{"compound": "TiFe2Ga", "space_group": "Fm-3m, no. 225", "system": "neutral missing iron atom, 32-atom simulation cell", "method": "PBEsol", "remark": "doubtful", "net spin moment of the cell [μB]": 6.393}
{"compound": "stannite Cu2HgGeS4", "system": "cobalt-for-mercury substitution, sublattice concentration 1/4", "method": "PBEsol", "net spin moment of the cell [μB]": 2.994, "largest spin moment on one atom [μB]": 1.986}